{"formula": "InSSb3Se4Te", "case": "sheet", "xc": "SCAN", "remark": "doubtful: it includes the strain energy of another functional's geometry", "mixing energy relative to isostructural InSb3Se4Te2 and InSb3Se4S2 sheets [meV per atom]": 22.89}